hybrid DFT (HSE06) gives the (100) face of Rh2PtIn (#139) (8.0 Å thick) a calculated energy gap of 0.00 eV. HSEsol predicts that Sb4Se3Te3 (#71) has a calculated energy gap of 0.00 eV. In the lab, Sb2Se1.5Te1.5 (alloy) shows an optical gap of 0.09 eV (optical properties).